First-principles data

Crystal & System & Method & Remark & Quadrupole coupling C_Q of ¹⁷O [MHz] & Field-gradient asymmetry η \\
\hline
low-density non-crystalline InGaZnO₄ (mass density 5.24 g/cm³) & O atom (bonded to 1 In, 2 Ga and 1 Zn; to 2 Ga and 1 Zn without the defect; 3.46 Å from the defect) at interstitial H (charge -1; as a hydroxyl; nearest metals Ga at 2.5 Å, In at 2.8 Å, Zn at 3.1 Å, Ga at 3.2 Å and Zn at 5.4 Å) & r²SCAN & such values missed their lab check; a learned potential made the glass; it may ionize in a larger cell; metals trap two of the electrons, and in HSE06 such forms are almost never as stable as charge +1; includes a lasting rearrangement of the glass & -3.98 & 0.55 \\